Computed values

monoclinic ErPtF7 (erbium platinum fluoride) (P21/c, no. 14) / r2SCAN shifted to the HSE06 gap / n_b(589 nm): 1.64 / n (λ = 589 nm, E nearly ⊥ ab): 1.64 / n (λ = 589 nm, E at 10° to a): 1.65
tetragonal Ba2ZrSe2S2 (I4/mmm, no. 139) / r2SCAN+rVV10 / effective mass of electrons: 0.30 m_e
monoclinic Nb2Se (niobium selenide) (C2/m, no. 12) / r2SCAN / reflectance at 450 nm: 49 % / reflectance at 550 nm: 53 % / reflectance at 633 nm: 53 % / reflectance at 650 nm: 54 %
rhombohedral GaTiV3Se8 (gallium titanium vanadium selenide) (R3m, no. 160) / r2SCAN / occupied V 3d band centre relative to the VBM: -1.84 eV / Se 4p orbital occupancy per atom: 4.5 / occupied Se 4p band centre relative to the VBM: -2.95 eV
tetragonal YRu2IrC (yttrium ruthenium iridium carbide) (P4/mmm, no. 123), 99Ru Mössbauer spectrum / r2SCAN / Ru isomer shift δ (vs. Ru metal): -0.42 mm/s / Mössbauer quadrupole coupling of ruthenium: 0.21 mm/s / V_zz at the Ru nucleus: 2.70 ×10²¹ V/m² / electric field gradient asymmetry η at the ruthenium nucleus: 0.44
tetragonal intermetallic ScHf2Fe3 (P4/mmm, no. 123) / r2SCAN / bulk modulus: 163 GPa
Ba3Ga2Si2 (Immm) / r2SCAN / interband contribution to ε_2 at 0.5 eV: 5.6 / interband contribution to ε_2 at 0.75 eV: 8.4 / interband contribution to ε_2 at 1 eV: 11 / interband contribution to ε_2 at 1.25 eV: 12 / interband contribution to ε_2 at 1.5 eV: 12 / interband contribution to ε_2 at 2 eV: 13
triclinic AgPb(BF4)F2 (P1, no. 1) / r2SCAN+rVV10 / m_h* (5° from b): 2.5 m_e / effective hole mass 18° away from the [01−1] direction: 27 m_e / hole effective mass at 8° from the a* axis: 38 m_e